According to DFT (PBEsol), monoclinic Hg4S3Te (space group Cm) has a formation energy of -0.16 eV/atom. According to hybrid DFT (HSE06), tetragonal AgIn2Sn (space group P4mm) has a formation energy of 0.04 eV/atom. At the hybrid DFT (HSE06) level, antifluorite rubidium monoxide (remark: doubtful: it includes the strain energy of another functional's geometry) shows a formation energy of -0.88 eV/atom. Measurements on it find a formation enthalpy of -82.9 kcal/mol (298 K). According to hybrid DFT (HSE06), cubic PtRuAl2 (space group Fm-3m) (remark: doubtful: it includes the strain energy of another functional's geometry) has a formation energy of -1.12 eV/atom. At the vdW-DF2 level, rhombohedral copper(I) nitrate (space group R-3c) shows a formation energy of -0.34 eV/atom. At the DFT (PBEsol) level, Sc2YAl2N5 (space group R-3m) shows a formation energy of -1.60 eV/atom. At the DFT (r2SCAN) level, hexagonal CaCu3B2 (space group P6/mmm) shows a formation energy of 0.14 eV/atom. According to PET-OMAD-S (machine-learned potential), KCl3 (space group R-3m) has a formation energy of -1.05 eV/atom. According to hybrid DFT (HSE06), monoclinic Li2CrOF5 (space group Cm) has a formation energy of -2.60 eV/atom. According to MACE-MPA-0 (machine-learned potential), tetragonal KGaSiS4 (space group I-4) has a formation energy of -0.87 eV/atom. According to PET-OMAD-S (machine-learned potential), tetragonal Pd2Cu2InSn (space group I4mm) has a formation energy of -0.28 eV/atom. At the hybrid DFT (HSE06) level, cubic CaZn3 (space group Pm-3m) shows a formation energy of -0.05 eV/atom. At the DFT (r2SCAN) level, trigonal RbCu3SSe (space group P3m1) shows a formation energy of -0.56 eV/atom. At the DFT (r2SCAN) level, rhombohedral InGa4P4Sb (space group R3m) shows a formation energy of -0.38 eV/atom. At the DFT (PBEsol) level, YTaN2 (space group P63/mmc) shows a formation energy of -1.63 eV/atom. At the GAM level, rhombohedral Ba2LaSbO6 (space group R-3) shows a formation energy of -2.37 eV/atom. According to DFT (PBEsol), Sr2CaInC (space group P4/mmm) has a formation energy of 0.13 eV/atom. According to LAK, tetragonal Rh3CuAl4 (space group P4/mmm) has a formation energy of -0.90 eV/atom. According to DFT (PBEsol), monoclinic SrGeS2 (space group Pm) has a formation energy of -1.26 eV/atom. According to RPA@r2SCAN, tetragonal Ti2TaVGe2 (space group P-4m2) has a formation energy of -0.54 eV/atom. According to hybrid DFT (HSE06), tetragonal TaRu2Co (space group P4/mmm) (remark: doubtful: it includes the strain energy of another functional's geometry) has a formation energy of -0.08 eV/atom. At the DFT (PBEsol) level, rhombohedral MgHgO2 (space group R-3m) shows a formation energy of -1.60 eV/atom. According to TM, orthorhombic vanadium phosphide (space group Cmcm) has a formation energy of -0.74 eV/atom. Experiment gives VP (P63/mmc) a formation enthalpy of -1.322 eV/atom (298 K, relative to red phosphorus). According to DFT (r2SCAN), monoclinic K2AcScSe4 (space group P2/m) has a formation energy of -1.94 eV/atom. At the DFT (r2SCAN) level, CaLa2Zn3 (space group P4/mmm) shows a formation energy of -0.30 eV/atom. At the DFT (r2SCAN) level, tetragonal LiSbTe2 (space group P4mm) shows a formation energy of -0.50 eV/atom. At the MACE-MPA-0 (machine-learned potential) level, TaAuZn2 (space group Fm-3m) shows a formation energy of 0.18 eV/atom. At the DFT (r2SCAN) level, hexagonal LiSrP (space group P63/mmc) shows a formation energy of -1.16 eV/atom. According to DFT (PBEsol), TaTi4CN4 (space group P3m1) has a formation energy of -1.25 eV/atom. According to GAM, LaPd2Sn2 (space group C2/m) (remark: doubtful: it relaxed to a cell whose proportions differ from the given one's by over 8%) has a formation energy of -0.59 eV/atom. At the OFR2 level, LiGaSSe (space group I212121) shows a formation energy of -1.03 eV/atom. At the rev-vdW-DF2 level, triclinic Sn5PbC4Ge2 (space group P1) (remark: doubtful: it includes the strain energy of another functional's geometry) shows a formation energy of 0.75 eV/atom.